Simulation summary

Q: What does PBEsol give for Cl substituting for Ti at the (011) twin boundary in C54 TiSi2 (0.88 solute atoms per nm², with a the shortest axis and c the longest) (remark: not checked against measurements)?
A: The segregation energy from the same sort of site in bulk TiSi2 (negative if bound) (most stable site) is -1.24 eV.